DFT results

We ran rev-vdW-DF2 on Ru(cyclo[CH2CHCHCHCHCH])(cymene) adsorbed on Ru(0001) (cymene: p-cymene) and found that its shortest ruthenium-ruthenium bond from adsorbate to surface is 2.37 Å, its shortest adsorbate-to-substrate C–Ru bond distance is 2.13 Å, its longest C-C bond length in the adsorbate is 1.54 Å, its longest intra-adsorbate Ru-C bond length is 2.45 Å, its longest intra-adsorbate Ru-H bond length is 1.92 Å and its longest intra-adsorbate C-H bond length is 1.20 Å.